First-principles data

Compound; Space group; System; Functional; Calculated VBM–CBM gap [eV]
Mo2Al(10-11) surface; P-3m1, no. 164; d_slab = 11.0 Å; DFT-LDA; 0.0
PdSe2; -; film, in (11-20) orientation,, thickness ~8 Å, Mo replacing the outermost Pd atoms; HISS; 0.0